Computed values

Task: estimate the DFT-PBE result for NiCuAl2 (P4/mmm).
Answer: near-Fermi-level density of states (DOS, window half-width ≈ 0.4 eV) 0.238 states/eV per atom

Q: What does LAK give for tetragonal LaB5C (P4mm)?
A: The near-Fermi-level density of states (DOS, window half-width ≈ 0.4 eV) is 0.229 states/eV per atom.

Q: What does DFT-PBE give for tetragonal Nb3CN2 (I4/mmm)?
A: The near-Fermi-level density of states (DOS, window half-width ≈ 0.4 eV) is 0.452 states/eV per atom.

Task: estimate the DFT-r2SCAN result for the N_Ge defect (next to 3 Ge and 1 Sn) in rhombohedral ordered Sn0.4Si0.1Ge0.5 (R3m) (x_N = 20%).
Answer: near-Fermi-level density of states (DOS, window half-width ≈ 0.4 eV) 0.228 states/eV per atom

Q: What does DFT-PBEsol give for the As_Ge defect in trigonal GeSi4C (P3m1) (-2% biaxial strain in the (0001) plane (indexed on the ordered cell), 1 in 4)?
A: The near-Fermi-level density of states (DOS, window half-width ≈ 0.4 eV) is 0.186 states/eV per atom.

Q: What does PBE+D3(BJ) give for hexagonal VSeTe (P-6m2)?
A: The near-Fermi-level density of states (DOS, window half-width ≈ 0.4 eV) is 0.641 states/eV per atom, the spin polarisation near the Fermi level is -22.40 % and the largest single-site spin moment (m_max) is 0.791 μB.

Q: What does DFT-PBEsol give for trigonal ordered CsHf0.5Ti0.5Br3 (P-3m1)?
A: The near-Fermi-level density of states (DOS, window half-width ≈ 0.4 eV) is 0.414 states/eV per atom, the spin polarisation near the Fermi level is 9.95 % and the largest single-site spin moment (m_max) is 1.032 μB.

Task: estimate the TPSS result for the neutral V_Ca defect in hexagonal In2Ca (P6_3/mmc) (36-site supercell).
Answer: near-Fermi-level density of states (DOS, window half-width ≈ 0.4 eV) 0.224 states/eV per atom

Q: What does DFT-PBEsol give for Cl substituting for Te in ThGeTe (I4/mmm) (1 in 10) (remark: doubtful)?
A: The near-Fermi-level density of states (DOS, window half-width ≈ 0.4 eV) is 0.283 states/eV per atom.

Task: estimate the DFT-PBEsol result for the Cd_Al defect in orthorhombic ordered TiGa0.5Al0.5 (Pmmm) (x_Cd = 25%).
Answer: near-Fermi-level density of states (DOS, window half-width ≈ 0.4 eV) 0.840 states/eV per atom

Task: estimate the DFT-PBE result for Se substituting for P in MoP (P-6m2) (under -0.8% of biaxial strain in the (0001) plane, 12.5% Se).
Answer: near-Fermi-level density of states (DOS, window half-width ≈ 0.4 eV) 0.387 states/eV per atom

Q: What does SCAN give for In2AlP2Sb (P-3m1)?
A: The near-Fermi-level density of states (DOS, window half-width ≈ 0.4 eV) is 0.340 states/eV per atom.